Computed values

Calculations on O-site C with added H close to the a-Al₂O₃/a-In₃GaZn₂O₈ interface (5.3 Å into the amorphous In3GaZn2O8 from interface 1) with HSE06 hybrid DFT (remark: one site in one model; one charge is only metastable; the glass itself may hold the carrier; the passivant doesn't stay bonded at the defect; includes a wider rearrangement of the stack; an unsure charge correction; its depth differs with its charge; this method missed its lab check) yield a (+7/+5) charge transition level above the VBM of amorphous In₃GaZn₂O₈ of 2.33 eV.